We ran r²SCAN+rVV10 on the band of the symmetric C-H stretch of CH3 bonded to N (the lower in wavenumber of 2 such; 2 modes per cell) at the reacting site after the step Hf(NEtMe)4 → Hf(NEtMe)3* + NEtMe* on bare α-quartz SiO2(0001), closed by siloxane bridges (1.4 nm² cell) (remark: the product may have lower forms) and found that its average length of the stretching bonds is 1.101 angstrom and its Cartesian spring constant between the bonded atoms along the internuclear axis is 27.4 eV/Å². We ran PBEsol on the band of the Sn-H stretch of SnH3 bonded to Si (the higher in wavenumber of 2 such; one mode per cell) at the reacting site after the step SnH4(g) → SnH3* + H* (at the two atoms of one dimer (bare Si and bare Si)) on clean (2 × 1) Si(001) surface (2.4 nm² cell) (remark: the product may have lower forms) and found that its average length of the stretching bonds is 1.714 angstrom.